Simulation summary

| crystal | space group | functional | result |
|---|---|---|---|
| CrCo | Pnma, orthorhombic | r2SCAN | mean density of states in a window of roughly ±0.2 eV centred on EF 1.143 states/eV per atom; energy relative to the P4/mmm phase 66.33 meV atom⁻¹ |
| RbTaCl6 | R-3m, rhombohedral | PET-MAD-S 1.6 (machine-learned potential) | V/N 29.2 A^3/atom |